Simulation summary

At the PBE+D3(BJ)+SOC level, trigonal selenium in P3121, #152 shows a calculated band gap of 0.34 eV. Experiment gives it a band gap of 1.8 eV (0 K).